DFT results

| formula | symmetry | case | functional | result |
|---|---|---|---|---|
| BaZn5 | Cmcm, orthorhombic | r2SCAN structure, axes c < b < a | r2SCAN + spin-orbit coupling | a-axis ρ₀λ figure of merit in the constant-mean-free-path approximation 25.3 ×10⁻¹⁶ Ω m²; b-axis ρ₀λ figure of merit in the constant-mean-free-path approximation 20.2 ×10⁻¹⁶ Ω m²; ρ₀λ product along c (constant mean free path approximation) 15.4 ×10⁻¹⁶ Ω m²; ρ×λ figure of merit (constant mean free path, from the isotropic average of the conductivity tensor) 19.5 ×10⁻¹⁶ Ω m² |
| LaIr2Ge2 | P4/nmm, tetragonal | r2SCAN structure | LAK | a-axis ρ₀λ figure of merit in the constant-mean-free-path approximation 12.3 ×10⁻¹⁶ Ω m²; ρ₀λ product along c (constant mean free path approximation) 47.7 ×10⁻¹⁶ Ω m²; ρ×λ figure of merit (constant mean free path, from the isotropic average of the conductivity tensor) 16.3 ×10⁻¹⁶ Ω m² |